{"formula": "MgSc4Zr", "sg": "P4/mmm", "case": "(101) surface, 12.4 Å film", "xc": "HSE06", "mean density of states in a window of roughly ±0.2 eV centred on E_F [states/eV per atom]": 0.948}
{"formula": "MnAl", "case": "(100) film, about 8 Å thick (on the ordered crystal's own axes), with In for the outermost Al", "xc": "HSE06", "calculated VBM–CBM gap [eV]": 0.00}
{"formula": "TaAl₆", "case": "(101)-oriented slab, t_film ≈ 8 Å, surface ∥ parent {771}_cubic, outermost Al → Cu", "xc": "HSE06", "calculated VBM–CBM gap [eV]": 0.00}
{"formula": "tetragonal TaRh₂Ni", "sg": "I4/mmm", "case": "(100) surface plane, 3.9-Å-thick slab", "xc": "PBEsol", "electron work function [eV]": 4.79}
{"formula": "tetragonal CaAu₆Ge₂", "sg": "P4/mmm", "xc": "HSE06", "mean density of states in a window of roughly ±0.4 eV centred on E_F [states/eV per atom]": 0.261}
{"formula": "orthorhombic Ru₃CoRh₂Al₆", "sg": "Cmmm", "xc": "r²SCAN", "average distance from Rh to its 8 nearest neighbors [angstrom]": 2.577}
{"formula": "rhombohedral GeP", "sg": "R3m", "xc": "r²SCAN", "mean density of states in a window of roughly ±0.2 eV centred on E_F [states/eV per atom]": 0.021}
{"formula": "tetragonal CeCuOS", "sg": "P4/nmm", "xc": "HSE06", "net magnetic moment μ [μ_B/atom]": 0.25}
{"formula": "FeAsO4", "sg": "P-1", "case": "Mn substituting for Fe, 1 in 10", "xc": "HSE06", "calculated maximum gap around the Fermi energy [eV]": 3.364, "calculated energy separation between the highest filled and lowest empty states [eV]": 3.364, "net spin magnetic moment per cell [μ_B]": 1, "maximum site-projected spin moment [μ_B]": 4.087}
{"formula": "orthorhombic CdZnS₂", "sg": "Pmc2₁", "xc": "HSE06", "E_form [eV/atom]": -0.87}
{"formula": "Cu2Al5", "sg": "R-3m", "case": "Sn substituting for Al (next to 12 Al), 1 in 35", "xc": "r²SCAN", "mean density of states in a window of roughly ±0.4 eV centred on E_F [states/eV per atom]": 0.334}
{"formula": "TiTa2VSi8", "sg": "C2", "case": "neutral Si vacancy (next to 2 Si, 4 Ta and 2 Ti), 36-atom cell, from the pure elements", "xc": "r²SCAN", "ΔE_f [eV]": -0.48}